DFT results

We ran PBEsol on SnGe<sub>3</sub> [R-3m] and found that its mean density of states in a window of roughly ±0.4 eV centred on E<sub>F</sub> is 0.085 states/eV per atom.
We ran AM05 on a (110) slab of Pb<sub>7</sub>S<sub>2</sub>Se<sub>2</sub>Te<sub>3</sub> [P-1] (8.5 Å film) (remark: doubtful: it includes the strain energy of another functional's geometry) and found that its surface energy γ is 0.34 J/m2.
We ran optB88-vdW on a neutral Pb vacancy (site 4 of 4) in Pb6Se5Te [Pmmm] (24-atom cell, from the pure elements) (remark: doubtful: it includes the strain energy of another functional's geometry) and found that its defect formation energy is 2.42 eV.
When a (001) film of YCoAl2 (about 14 Å thick, with Ge for the outermost Al) is calculated with BEEF-vdW, the mean density of states in a window of roughly ±0.2 eV centred on E<sub>F</sub> is 0.712 states/eV per atom.
We ran PBEsol on Zn<sub>7</sub>NbSe<sub>8</sub> [P-4m2] (far pair) (remark: doubtful: the moment doesn't fit the electron count, so bands are partly filled on this k-mesh) and found that its total spin magnetic moment of the cell is 5.857 Bohr magnetons and its largest local magnetic moment (spin contribution) is 1.636 Bohr magnetons.
When the (110) surface of Si2GeSn [Fmm2] (13.0 Å film, hydrogen-capped) is calculated with LDA, the electron affinity (EA) is 3.78 eV.
We ran HISS on a neutral hafnium vacancy (6-fold site) in PtHf<sub>10</sub>Sb<sub>5</sub> [C2] (32-atom cell) and found that its mean density of states in a window of roughly ±0.4 eV centred on E<sub>F</sub> is 0.496 states/eV per atom.
When a neutral hydrogen interstitial in Sn<sub>7</sub>Fe<sub>3</sub> [Im-3m] (40-atom cell, Fe-rich) is calculated with SCAN+rVV10 (remark: doubtful: it includes the strain energy of another functional's geometry), the defect formation energy is 0.17 eV.
We ran r2SCAN+SOC on a (11-20) slab of AlGa<sub>4</sub>P<sub>3</sub>As<sub>2</sub> [R3m] (3.9 Å film) (remark: doubtful: it includes the strain energy of another functional's geometry) and found that its surface energy γ is 0.66 J/m2.
We ran MACE-MPA-0 (machine-learned potential) on NiW<sub>2</sub>B<sub>2</sub> [Immm] and found that its E<sub>form</sub> is -0.44 eV/atom.
We ran PBEsol on WCoCaBaO<sub>6</sub> [F-43m] and found that its mean atomic volume is 12.3 Å3/atom.
We ran HSE06 on Ga<sub>5</sub>Sc<sub>7</sub>Ge<sub>6</sub>O<sub>30</sub> [P1] and found that its calculated bandgap is 5.18 eV.
When a (001) slab of Ru<sub>2</sub>V<sub>5</sub> [C2/m] (13.1 Å film) is calculated with r2SCAN, the mean nearest-neighbor separation is 2.500 angstrom, the film thickness (nucleus to nucleus) is 11.80 angstrom and the closest atom–atom distance is 2.403 angstrom.
We ran r2SCAN on Bi<sub>2</sub>HfSb [Cmc2<sub>1</sub>] and found that its polycrystalline transverse sound velocity is 1.778 km s⁻¹ and its θ<sub>D</sub>^el is 197.1 K.
When LaSeO [Cmce] is calculated with SevenNet-l3i5 (machine-learned potential), the θ<sub>D</sub>^el is 275.4 K.
We ran HSE06 on a vanadium dopant on a magnesium site in NiAs-type MgTe (1 in 36) and found that its cell length a is 4.197 angstrom, its length of lattice vector c is 6.823 angstrom, its avg. dopant–NN distance (6 neighbors) is 2.918 angstrom and its ΔV/V (per-atom volumes) is -0.299 %.